* amorphous InGaZnO4, Zn atom (bonded to 5 O; to 4 O without the defect; 3.41 Å from the defect) at an O vacancy (charge +2; the missing O was bonded to 2 In and 2 Zn; nearest metals Zn at 2.2 Å, In at 2.3 Å, In at 2.4 Å, Zn at 2.5 Å and Zn at 3.4 Å): LAK on r²SCAN geometries (remark: such values missed their lab check; a learned potential made the glass) quadrupole coupling C_Q of ⁶⁷Zn -24.9 MHz